Computed values

formula	symmetry	system	functional	remark	result
TaNb3N4	C2, No. 5	+2.25% shear deformation between [100] and [001]	rVV10	doubtful: the k-points may have missed a band edge, or a crossing of bands	orientationally averaged effective hole mass (harmonic average) 0.836 m_e
AlBN2	P-4m2, No. 115	+2% biaxial strain parallel to (100), zero out-of-plane strain	HSE06@PBE	-	computed E_gap 4.35 eV
TiSiC2	P6_3mc, No. 186	constrained to the HfSiC2 lattice	r²SCAN	-	average electron effective mass 0.51 m_e
Si5C3	P-43m, No. 215	+1.5% equibiaxial strain in (001)	non-SCC DFTB (tight binding)	-	volume per atom 15.4 Å³ per atom